Calculated properties

Task: estimate the DFT-r2SCAN result for Cu2 In1 O4 Sc1 (space group No. 164).
Answer: wavenumber of the most intense infrared band 378 cm-1, intensity of the strongest IR band 1780 km/mol, total IR intensity 4734 km/mol and highest infrared-active longitudinal optical mode frequency 734 cm-1

Q: What does r2SCAN and PBEsol+U give for Al1 Cr1 La3 S7 (space group No. 4)?
A: The wavenumber of the most intense infrared band is 242 cm-1, the intensity of the strongest IR band is 677 km/mol, the total IR intensity is 5955 km/mol and the highest infrared-active longitudinal optical mode frequency is 490 cm-1.

Task: estimate the DFT-r2SCAN result for O24 P6 S1 Sr10 (space group No. 147).
Answer: wavenumber of the most intense infrared band 1007 cm-1, intensity of the strongest IR band 6789 km/mol, total IR intensity 23562 km/mol and highest infrared-active longitudinal optical mode frequency 1112 cm-1

Q: What does r2SCAN and HSE06 give for Mg2GaCr3S8 (space group R-3m)?
A: The wavenumber of the most intense infrared band is 306 cm-1, the intensity of the strongest IR band is 1321 km/mol, the total IR intensity is 5178 km/mol and the highest infrared-active longitudinal optical mode frequency is 417 cm-1.

Q: What does r2SCAN+U and HSE06 give for Zn2FeSbO6 (space group R3)?
A: The wavenumber of the most intense infrared band is 407 cm-1, the intensity of the strongest IR band is 2818 km/mol, the total IR intensity is 8143 km/mol and the highest infrared-active longitudinal optical mode frequency is 724 cm-1.

Q: What does r2SCAN+U and HSE06 give for Ge2 Mn1 O6 Sr1 (space group No. 15)?
A: The wavenumber of the most intense infrared band is 765 cm-1, the intensity of the strongest IR band is 980 km/mol, the total IR intensity is 5799 km/mol and the highest infrared-active longitudinal optical mode frequency is 863 cm-1.

Task: estimate the r2SCAN+rVV10 and r2SCAN result for Mg1 Se1 Te1 Zn1 (space group No. 160).
Answer: wavenumber of the most intense infrared band 276 cm-1, intensity of the strongest IR band 378 km/mol, total IR intensity 877 km/mol and highest infrared-active longitudinal optical mode frequency 305 cm-1

Task: estimate the DFT-r2SCAN result for Ga1 Na1 O4 Si1 (space group No. 173).
Answer: wavenumber of the most intense infrared band 924 cm-1, intensity of the strongest IR band 1131 km/mol, total IR intensity 3960 km/mol and highest infrared-active longitudinal optical mode frequency 1038 cm-1

Task: estimate the r2SCAN+U and HSE06 result for weberite Na2NiFeF7.
Answer: wavenumber of the most intense infrared band 507 cm-1, intensity of the strongest IR band 509 km/mol, total IR intensity 2619 km/mol and highest infrared-active longitudinal optical mode frequency 611 cm-1

Task: estimate the DFT-r2SCAN result for SmAsO4 (space group I41/a).
Answer: wavenumber of the most intense infrared band 783 cm-1, intensity of the strongest IR band 1646 km/mol, total IR intensity 4213 km/mol and highest infrared-active longitudinal optical mode frequency 891 cm-1

Q: What does r2SCAN+rVV10 and r2SCAN give for Au2 K2 S4 Sn1 (space group No. 2)?
A: The wavenumber of the most intense infrared band is 323 cm-1, the intensity of the strongest IR band is 372 km/mol, the total IR intensity is 1328 km/mol and the highest infrared-active longitudinal optical mode frequency is 372 cm-1.

Task: estimate the DFT-r2SCAN result for kalsilite KAlSiO4 (space group No. 159).
Answer: wavenumber of the most intense infrared band 986 cm-1, intensity of the strongest IR band 1783 km/mol, total IR intensity 4358 km/mol and highest infrared-active longitudinal optical mode frequency 1130 cm-1

Task: estimate the DFT-r2SCAN result for C2 K2 O4 (space group No. 55).
Answer: wavenumber of the most intense infrared band 1653 cm-1, intensity of the strongest IR band 1312 km/mol, total IR intensity 3074 km/mol and highest infrared-active longitudinal optical mode frequency 1724 cm-1

Task: estimate the DFT-r2SCAN result for sillenite-type Bi12TiO20.
Answer: wavenumber of the most intense infrared band 305 cm-1, intensity of the strongest IR band 6936 km/mol, total IR intensity 35135 km/mol and highest infrared-active longitudinal optical mode frequency 688 cm-1

Q: What does DFT-r2SCAN give for Bi6 O12 Se1 (space group No. 148)?
A: The wavenumber of the most intense infrared band is 242 cm-1, the intensity of the strongest IR band is 3638 km/mol, the total IR intensity is 20806 km/mol and the highest infrared-active longitudinal optical mode frequency is 651 cm-1.

Task: estimate the r2SCAN+U and HSE06 result for Mg1 Mn1 O6 Ti2 (space group No. 146).
Answer: wavenumber of the most intense infrared band 528 cm-1, intensity of the strongest IR band 2638 km/mol, total IR intensity 11582 km/mol and highest infrared-active longitudinal optical mode frequency 791 cm-1